{"compound": "PdNi₂Al₃", "space_group": "P4/mmm", "system": "(101) facet, thickness t = 13.8 Å", "method": "HSE", "work function Φ [eV]": 4.40}
{"compound": "Mg₃Y₂", "space_group": "P4/mmm", "system": "(110) facet, thickness t = 5.3 Å", "method": "r²SCAN+D3(BJ)-ATM", "work function Φ [eV]": 3.57}
{"compound": "CoNi", "space_group": "C2/m", "system": "(001) surface, 15.1 Å film", "method": "r²SCAN", "work function Φ [eV]": 4.82}
{"compound": "Y2AuZn", "space_group": "Fm-3m", "system": "(110) surface, 10.0 Å film", "method": "DFT-LDA", "work function Φ [eV]": 3.65}
{"compound": "La₂Al₂Ge", "space_group": "Cmcm", "system": "(100) facet, thickness t = 6.1 Å", "method": "GGA-PBEsol", "remark": "doubtful: the cells may differ in a second way, such as a distortion that only some of them made, so their differences needn't come from the stated change", "work function Φ [eV]": 3.27}
{"compound": "W₂TiVO₈", "space_group": "Imm2", "system": "(100) facet, thickness t = 10.1 Å", "method": "AM05", "work function Φ [eV]": 4.11}
{"compound": "Mg5CdS6", "system": "(010) film, about 11 Å thick ({110} on the underlying cubic axes), with Te for the outermost S", "method": "DFT-LDA", "remark": "doubtful", "work function Φ [eV]": 4.17}
{"compound": "IrTe₅", "space_group": "C2/m", "system": "(010) facet, thickness t = 6.1 Å", "method": "MS1", "work function Φ [eV]": 4.81}